Simulation summary

## I2KTl [I4_1/amd, tetragonal]
r2SCAN results
enthalpy of formation: -1.23 eV per atom

## C2Ta3 [Cmcm, orthorhombic]
r2SCAN results
magnetic moment per atom: 0.00 μB/atom

## Ge4RhRu3 [R3, rhombohedral]
r2SCAN results
magnetic moment per atom: 0.12 μB/atom

## LiPt2Al [Fm-3m]
PBE results
magnetic moment per atom: 0.00 μB/atom

## B2OsW2 [Cmmm, orthorhombic], treated as non-magnetic
r2SCAN results
enthalpy of formation: -0.17 eV per atom

## Al5Ga4Yb3 [P4/mmm, tetragonal], compare: mixture
RPBE results
V_RPBE: 19.56 A^3/atom
RPBE formation energy: -0.340 eV per atom

## CaMgSb [I4/mmm, tetragonal]
r2SCAN results
magnetic moment per atom: 0.00 μB/atom

## F2ORu [Cmc2_1, orthorhombic]
r2SCAN+rVV10 results
enthalpy of formation: -1.67 eV per atom

## LaNaNiO6Rh [Cm, monoclinic]
r2SCAN results
remark: the magnetic order is undecided
site magnetic moment (max.): 1.47 μ_B
magnetic polarization J: 0.00 T

## MnPuF6 [Cmcm]
r2SCAN+U results
enthalpy of formation: -3.47 eV per atom

## RbGd3N2F4 [P-3m1]
r2SCAN+rVV10 results
site magnetic moment (max.): 6.94 μ_B
magnetic polarization J: 0.00 T
energy of the lowest non-ferromagnetic order relative to the ferromagnetic state: -2 meV per magnetic atom

## AlAuSiTe4 [C2, monoclinic]
r2SCAN results
enthalpy of formation: -0.24 eV per atom